Cu [Fm-3m], ordered alloy with Pt on 1 of 16 Cu sites, neutral Cu15Pt cell of symmetry Im-3m | r2SCAN (remark: good to about 1 Å³) | solute-induced change in volume ΔV per atom of platinum, referenced to the pure matrix: 4.6 Å3